Computed values

germanium (space group Fd3̄m), in compression along [100], other stresses relaxed | r²SCAN | smallest germanium–germanium separation at maximum stress between atoms that were neighbours at zero strain: 2.45 angstrom | largest separation of initially neighboring germanium atoms at the highest stress reached: 2.45 angstrom